- Re₂S₃Se, sheet: PBEsol+SOC average DOS within approximately ±0.2 eV of the Fermi level 0.246 states/eV per atom
- Ni9Ga3C in P4/mmm, +0.75% biaxial strain in the (001) plane: PET-OMat-S (machine-learned potential) total energy per atom referenced to zero strain 0.849 meV atom⁻¹, average in-plane stress (σxx + σyy)/2 (tensile > 0) 1.588 GPa